Simulation summary

Within PBE, SrCo2As4 (space group Fddd) is found to have an E_f of -0.39 eV atom⁻¹.